r2SCAN+rVV10 predicts that W<sub>4</sub>S<sub>7</sub>Se (space group Cm) (remark: doubtful: it includes the strain energy of another functional's geometry) has a heat of formation of -0.92 eV atom⁻¹.